DFT results

reaction TiCpCl3* → TiCpCl2* + Cl* on Si-terminated C54-TiSi2(111) / RPBE//rev-vdW-DF2 / energy of the transition state relative to the gas-phase reactant 1.44 eV
*MoO2Cl2 → *MoOCl2 + *O on Mo(321) predosed with hydrogen to 10.8 atoms nm⁻², slab area 1.11 × 10⁻¹⁴ cm² per cell / optB88-vdW//rev-vdW-DF2 (remark: the same calculation in rev-vdW-DF2 missed its lab check on clean surfaces' barriers; the layer rearranges into a higher form than its reference, and a lower one may exist) / energy of the transition state relative to the gas-phase reactant -3.83 eV / energy of the transition state less that on the clean surface, both relative to the gas 1.97 eV
surface reaction Al(iPr-amd)Cl2(ads) → AlCl2(ads) + iPr-amd(ads) on CoAl(110) (Al/Co termination), iPr-amd: N,N'-diisopropylacetamidinate / optB88-vdW//rev-vdW-DF2 (remark: the same calculation in rev-vdW-DF2 missed its lab check) / energy of the transition state relative to the gas-phase reactant -1.53 eV
elementary step SiCl3N(CH3)2* → N(CH3)2* + SiCl3* on Si-terminated IrSi(011) (b < a < c setting) / RPBE//rev-vdW-DF2 (remark: only an estimate, as no saddle converged; further bonds break past the saddle) / energy of the transition state relative to the gas-phase reactant 0.66 eV
reaction Ru(PhEt)(chd)* → Ru(PhEt)* + chd* on Ru(0001) precovered with 10.1 H per nm², 1.59 nm² cell, PhEt: ethylbenzene, chd: 1,3-cyclohexadiene / RPBE//rev-vdW-DF2 (remark: the search may have missed a lower arrangement of the layer; only an estimate, as no saddle converged) / energy of the transition state relative to the gas-phase reactant 3.81 eV
elementary step N2H4* → 2 NH2* over Rh(111) in the presence of 1.9 coadsorbed acac ligands per nm², 1.57 nm² cell, acac: acetylacetonate / optB88-vdW//rev-vdW-DF2 (remark: the same calculation in rev-vdW-DF2 missed its lab check on clean surfaces' barriers; any barrier to entering the layer is left out) / energy of the transition state relative to the gas-phase reactant -1.37 eV
reaction Si3H8* → SiH3SiH2* + SiH3* on Si-terminated tetragonal MoSi2(112) precovered with 12.1 O per nm², slab area 1.24 × 10⁻¹⁴ cm² per cell / optB88-vdW//rev-vdW-DF2 (remark: the same calculation in rev-vdW-DF2 missed its lab check on clean surfaces' barriers; the layer has a lower arrangement that the search missed; the surface itself rearranges; may include a further rebuilding of the surface; a lower path, on which other bonds change too, may exist; only an estimate, as no saddle converged) / energy of the transition state relative to the gas-phase reactant 0.32 eV
reaction Ir(EtCp)(cod)* → Ir(EtCp)* + cod* on Ir(111), cod: 1,5-cyclooctadiene / RPBE//rev-vdW-DF2 (remark: DFT didn't follow the whole path) / energy of the transition state relative to the gas-phase reactant 2.68 eV
reaction Ni(tmeda)Cl2* → Ni(CH3N(CH2)CH2CH2N(CH3)CH3)Cl2* + H* on Ni/Si-terminated NiSi(111) precovered with 2.6 Si per nm², 1.54 nm² cell, tmeda: tetramethylethylenediamine / r²SCAN+rVV10//rev-vdW-DF2 (remark: the same calculation in rev-vdW-DF2 missed its lab check on clean surfaces' barriers; may be bound too weakly, as this method favours another spin) / energy of the transition state relative to the gas-phase reactant 0.70 eV
Co(CO)3(NO)(a) → Co(CO)2(NO)(a) + CO(a) at the Si-terminated CoSi2(111) surface / RPBE//rev-vdW-DF2 (remark: the saddle is mainly another motion than the bond's breaking; a reactant or product has no intact minimum) / energy of the transition state relative to the gas-phase reactant 1.13 eV
reaction Al(C2H5)3* → Al(C2H5)2* + C2H5* on Al-terminated θ-CuAl2(001) precovered with 1.1 dmap per nm², 1.83 nm² cell, dmap: 1-dimethylamino-2-propoxide / RPBE//rev-vdW-DF2 (remark: the saddle has no imaginary mode on a rigid slab; the saddle is mainly another motion than the bond's breaking) / energy of the transition state relative to the gas-phase reactant 0.48 eV
decomposition CO2* → CO* + O* over Ni-terminated δ-Ni2Si(100), indexed with b < a < c / RPBE//rev-vdW-DF2 / energy of the transition state relative to the gas-phase reactant 0.81 eV
Cl atom transfer from adsorbed TaCl3 to the Si-terminated TaSi2(10-12) surface, leaving TaCl2* / optB88-vdW//rev-vdW-DF2 (remark: the same calculation in rev-vdW-DF2 missed its lab check; the saddle is mainly another motion than the bond's breaking) / energy of the transition state relative to the gas-phase reactant -3.75 eV
dissociation of adsorbed CH3CH2CH3 into adsorbed CH3CHCH3 and H on the N/Ti-terminated TiN(100) surface / RPBE//rev-vdW-DF2 / energy of the transition state relative to the gas-phase reactant 2.01 eV
dissociation of adsorbed N2H4 into adsorbed NH2NH and H on the Hf/N-terminated HfN(100) surface / rev-vdW-DF2 (remark: this method missed its lab check; the barrier may be too low, as DFT didn't follow the whole path) / energy of the transition state relative to the gas-phase reactant -0.77 eV
dissociation AlH2(Me-amd)* → AlH2* + Me-amd* on the Cu(111) surface, Me-amd: N,N'-dimethylacetamidinate / RPBE//rev-vdW-DF2 (remark: DFT didn't follow the whole path; a reactant or product has no intact minimum) / energy of the transition state relative to the gas-phase reactant 1.06 eV
surface reaction SiI3N(C(CH3)(NCH(CH3)2))(CH(CH3)2)(ads) → iPr-amd(ads) + SiI3(ads) on NiSi2(111) with Si termination, iPr-amd: N,N'-diisopropylacetamidinate / rev-vdW-DF2 (remark: this method missed its lab check) / energy of the transition state relative to the gas-phase reactant 1.29 eV
scission of chemisorbed CH3F into adsorbed CH3 and adsorbed F on CsCl-type RuSi(110) with Ru/Si termination / RPBE//rev-vdW-DF2 / energy of the transition state relative to the gas-phase reactant 1.23 eV
bond scission in Si3H8* yielding SiH3SiHSiH3* + H* on Si-terminated TiSi(210) (axes chosen so that b < c < a) / rev-vdW-DF2 (remark: this method missed its lab check; it probably has a faster way to split) / energy of the transition state relative to the gas-phase reactant -1.90 eV